Simulation summary

## Bi4O4TeSe (Cmmm)
rMS-RPBEl results
mixing enthalpy with respect to I4/mmm Bi2O2Se and I4/mmm Bi2O2Te: 7.161 meV atom⁻¹